Task: estimate the transition-state theory on rev-vdW-DF2//r2SCAN+rVV10 (no better than guessing on published processes) result for the initial uptake of MoCl5 after the inhibitor 1,3-diisopropylimidazol-2-ylidene (100 Pa; a full layer wherever it stays) on bare W(110) versus amorphous Si3N4 with 4.3 NH2 and 4.3 NH per nm² (precursor supplied at 10 Pa) (remark: this method missed its lab check on sticking probabilities; first steps on ideal surfaces, not a film's selectivity; one patch of a glass that a learned potential made; the limits are for a further step that takes 1 s or no time; the slab has a lower form; this approach missed its lab check on selectivity; uptake on Si3N4 may be too high; uptake on W(110) may be too high).
Answer: minimum log10 ratio of the uptake rate on W(110) to that on Si3N4 at 550 °C 0.4 and maximum log10 ratio of uptake rates, W(110) over Si3N4, at 550 °C (upper bound) 1.4